Crystal, Symmetry, Case, Theory, Remark, Result, measured
intermetallic TiMo7, "Cmmm, #65", "niobium substituting for titanium, 1 in 4", DFT (r2SCAN), -, electronic density of states near the Fermi level (within about 0.4 eV) 0.507 states/eV per atom, -
titanium cobalt boride Ti3Co20B6, "Fm-3m, #225", "neutral interstitial titanium, 29-atom cell", DFT (PBE), -, maximum host-atom displacement Δr_max 0.122 Å, -
magnesium zinc oxide MgZnO2, "P4/mmm, #123", -, MACE-MPA-0 (machine-learned potential), -, polycrystalline shear modulus in the Voigt-Reuss-Hill approximation 87.17 GPa; E_VRH 222.4 GPa; alloy formation enthalpy from the Fm-3m parent compounds ZnO and MgO -9.109 meV per atom; Poisson's ratio from the Hill-averaged bulk and shear moduli 0.276; polycrystalline longitudinal elastic wave velocity vl 7.444 km s⁻¹; polycrystalline transverse sound velocity 4.142 km s⁻¹, -
TlAlPAs, "P3m1, #156", "(11-20) facet, 8.2 Å film", DFT (r2SCAN), -, specific surface energy 0.44 J/m2, -
tantalum molybdenum selenide TaMoSe4, "P-6m2, #187", "neutral interstitial hydrogen atom, 24-atom cell, from the pure elements", PET-MAD-S 1.6 (machine-learned potential), doubtful: it includes the strain energy of another functional's geometry, formation energy -0.33 eV, -
cubic Laves phase NbCr2, -, "tungsten substituting for niobium, 1 in 8", RPBE, doubtful, electronic density of states near the Fermi level (within about 0.4 eV) 1.054 states/eV per atom, -
tin zinc oxide Sn3ZnO4, "Pmm2, #25", "chlorine substituting for oxygen (next to 2 Zn), 1 in 16", PBE+D3(BJ), -, a 3.835 Å; b-axis lattice constant 7.710 Å; length of lattice vector c 4.956 Å; average distance from the impurity site to the 2 nearest atoms 2.343 Å; change in average atomic volume 5.161 %, -
silicon carbide, "P6_3/mmc, #194", "(10-10) facet, 9.9 Å film", MACE-MPA-0 (machine-learned potential), -, specific surface energy 1.65 J/m2, SiC (phase not stated): mean surface energy 2.8 J/m² (ceramic)
intermetallic LiZn, "Pm-3m, #221", "(110) facet, 4.3 Å film", DFT (PBEsol), -, calculated band-gap energy 0.00 eV, -
LiBGeO4, "I-4, #82", "(100) facet, 9.0 Å film", SevenNet-0+D3(BJ) (machine-learned potential), -, specific surface energy 1.65 J/m2, -
Sn2Ge5Si5, "P3m1, #156", "neutral germanium vacancy (site 5 of 5), 36-atom cell, from the pure elements", MACE-MPA-0 (machine-learned potential), -, formation energy 2.59 eV, -
HZO, "Cmmm, #65", -, DFT (PBEsol), -, a 6.837 Å; b-axis lattice constant 6.849 Å; length of lattice vector c 3.226 Å; mass per unit volume 7.336 g/cc; avg. NN distance rNN 2.086 Å; shortest interatomic contact 2.082 Å, -
ScAl2P3, P-6m2, "(11-20) surface, 7.2 Å film", DFT (PBEsol), -, specific surface energy 1.09 J/m2, -
cristobalite-like germanium diselenide, "I-42d, #122", "(110) facet, 12.2 Å film", DFT (PBE), -, E_vac − E_VBM 5.88 eV, -
Nb2S5, Pmmn, "(010) surface, 7.5 Å film", hybrid DFT (HSE06), "doubtful: the step to a band edge, which was taken from another method's bands, may not hold here", electron affinity (EA) 5.52 eV, -
chalcopyrite AgGaS2, I-42d, -, HSE06@PBE, -, calculated band-gap energy 2.16 eV, band gap 2.76 eV (chalcopyrite)